First-principles data

Formula; Case; Functional; Remark; XPS chemical shift ΔEb of the O 1s level relative to its mean in the defect-free film [eV]
amorphous InGaZnO4 (a-InGaZnO4); "O atom (neighbours Ga at 1.84 Å (which has 4 O), Ga at 1.87 Å (5 O), In at 2.09 Å (5 O); 2.75 Å from the defect) at an O vacancy holding one H (charge +1; as H on metal; the missing O was bonded to 1 In, 1 Ga and 1 Zn; nearest metals Ga at 2.0 Å, In at 2.3 Å, Zn at 2.5 Å, Ga at 2.8 Å and Ga at 3.2 Å)"; LAK ΔSCF on r2SCAN geometries; "not checked against measurements; a learned potential made the glass; without the cell's charged background, about 0.2 eV higher per unit of positive charge"; 0.35